Calculated properties

Task: estimate the ωB97M-V/SMD//B3LYP-D4 result for the cleavage of the Si–Cl bond in Si(SiH3)3–Cl (a cluster model of halogen-etched silicon) by HF in aqueous solution (2 further explicit waters, etchant at 1 mol/L, associative path) (remark: this method missed its lab check).
Answer: ΔG of the reactant complex vs. separated reactants (25 °C) 30.3 kJ mol⁻¹, ΔG at 25 °C from the separated reactants to the first transition state (Si–F bond formation with hydrogen transfer) 33.1 kJ mol⁻¹, free energy of the adduct intermediate relative to the isolated reactants at 25 °C 25.4 kJ mol⁻¹, free energy of the second transition state (Si–Cl bond breaking and hydrogen transfer) with respect to the isolated reactants at 25 °C 58.2 kJ mol⁻¹ and Gibbs free energy of the product complex relative to the separated reactants at 25 °C 9.2 kJ mol⁻¹

Task: estimate the PBEsol + Kubo-Greenwood result for randomly distributed Mg_Ir substitutional defects in cubic Ir (iridium) (Fm-3m) (5.8 per 100 lattice sites, atoms at rest, averaged over directions) (remark: spin-orbit coupling, which is left out, would probably raise it).
Answer: residual electrical resistivity 24.0 μΩ cm and residual electrical resistivity normalized by defect concentration 4.2 μΩ cm per % of sites

Q: What does r2SCAN molecular dynamics give for a recoiling S atom in MoS2 (2H polytype, bonded to 3 Mo, 150-atom cell at 0 K, at r2SCAN+rVV10's lattice, kicked about 3° off the line of one of its bonds, away from that neighbour, 98° from pointing at a bonded neighbour, 133° from the c axis, on a line that passes 0.2 Å from the S atom 4.8 Å ahead) (remark: not checked against measurements; from the kinematics of one head-on collision with a free atom)?
A: The kinematic threshold energy Eth of incident H ions for any lasting lattice damage is 73.5 eV, the kinematic threshold energy Eth of incident He ions for any lasting lattice damage is 22.0 eV, the kinematic threshold energy Eth of incident B ions for any lasting lattice damage is 11.5 eV, the kinematic threshold energy Eth of incident F ions for any lasting lattice damage is 9.30 eV, the kinematic threshold energy Eth of incident Ar ions for any lasting lattice damage is 8.80 eV and the kinematic threshold energy Eth of incident As ions for any lasting lattice damage is 10.4 eV.

Task: estimate the r2SCAN with semicore states result for an O atom (bonded to 1 In and 3 Zn at 1.94 to 2.10 Å) (the lower in coupling of 2 such) in amorphous In-Zn oxide (In:Zn = 1:2) (defect-free, quenched sample 4) (remark: such values missed their lab check; a learned potential made the glass).
Answer: electric quadrupole coupling constant C_Q of the O-17 nucleus -3.23 MHz

Q: What does PBEsol on HSE06 geometries give for Zr on Al's site next to interstitial H in α-Al2O3 (R-3c) (charge -1, spin 1/2, about C1 symmetry, nucleus: Zr with 1 H at 1.77 Å and 6 O at 2.07 to 2.22 Å, part of the defect and with the most spin) (remark: hardly checked against measurements for such a metal; much of the isotropic part may be the PAW potential's error; the isotropic part is numerically unsure by about 3 MHz; the orbital term is left out, and may be large; the isotropic part lacks core polarization)?
A: The a_iso(⁹¹Zr) is 103 MHz.

Task: estimate the PBEsol on HSE06 geometries result for Al substituting for Si adjacent to Li at an interstitial site in alpha-quartz silica (P3221) (charge -1, spin 1/2, about C1 symmetry) (remark: this charge is never the stable one).
Answer: summed spin population Σρ(Al) 0.00 electrons, summed spin population Σρ(Li) 0.02 electrons, summed spin population Σρ(O) 0.49 electrons and summed spin population Σρ(Si) 0.50 electrons

Q: What does HSE06 on r2SCAN+rVV10 geometries give for ZrO2 (polar orthorhombic Pca2₁) doped with Sr on 6.25% of the cation sublattice and charge-balanced by vacancies on 3.12% of O sites ((001) film at 0% biaxial strain, one quasi-random Zr30Sr2O62 cell, lowest unconstrained path found for polarization reversal in 32 formula units)?
A: The calculated band-gap energy (at the transition state) is 5.17 eV.

Q: What does r2SCAN meta-GGA give for Mg at an interstitial site in tetragonal Ta4N5 (I4/m) (remark: not checked against measurements)?
A: The Mg defect formation energy (reference: elemental bulk Mg) is -0.39 eV.

Q: What does HSE06 on r2SCAN+rVV10 geometries give for rock salt ZnO with Li on 4.17% of the cation sites and B on 4.17% of the cation sites (stress-free, one quasi-random Zn44Li2B2O48 cell) (remark: the same calculation in r2SCAN+rVV10 missed its lab check)?
A: The energy above the wurtzite phase is 252.3 meV per formula unit.

Q: What does PBE0-D4//rev-vdW-DF2 give for solid Sc(acac)3 (molecular crystal, space group Pbca, 8 formula units per primitive cell, hypothetical packing copied from the V analogue) (remark: the same calculation in rev-vdW-DF2 missed its lab check on differences between like compounds; melting and decomposition are ignored; this method overstates metal-organics' vapor pressures, on average over tenfold)?
A: The log10 VP (Pa, 25 °C) is -2.3, the log10 VP (Pa, 75 °C) is 0.9, the log10 VP (Pa, 125 °C) is 3.2 and the log10 VP (Pa, 175 °C) is 5.0.

Task: estimate the PBEsol ΔSCF on r2SCAN+rVV10 geometries result for an Al atom (bonded to 3 Cl, and to 2 N of the surface) of intact adsorbed AlCl3 on β-Si3N4 (10-10) with surface densities of 4.5 nm⁻² for NH2 and 4.5 nm⁻² for NH (coverage 0.76 per nm²) (remark: not checked against measurements).
Answer: XPS chemical shift of Al 2p3/2 vs. Al bonded to 3 Cl in AlCl3(g) -3.87 eV

Q: What does HSE06-D3(BJ)//r2SCAN+rVV10 give for the reaction Si2Cl6(g) → SiCl3* + SiCl3* (dissociative adsorption; SiCl3 goes to the Ge rest atom and SiCl3 to the Ge adatom) at an adatom and the nearest rest atom (bare Ge and bare Ge) on clean Ge(111) 2×2 surface with Ge adatoms (1.66 nm² cell) (remark: not checked against measurements)?
A: The adsorption energy before reaction, E(adsorbed) − E(separated) is -0.73 eV and the reaction energy from separated reactants to product is -2.13 eV.